HSE06@PBE gives the (11-20) surface of BeZnO2 in P3m1 (7.4 Å film) a CBM depth below vacuum of 3.23 eV.

PBE gives C-site N (next to 3 Mo and 1 Si) in MoSiC2 in P63mc, #186 (1 of 16 replaced) a substitution energy E_sub of -1.49 eV.